Computed values

Task: estimate the vdW-DF-cx result for cubic perovskite calcium zirconium oxide.
Answer: formation energy -3.26 eV/atom
Measurements on CaZrO3 (Pnma) find a formation enthalpy of -1765.2 kJ/mol (298 K).

Q: What does PBE give for tetragonal barium copper sulfide fluoride (BaCuSF) (space group P4/nmm)?
A: The formation energy is -2.05 eV/atom.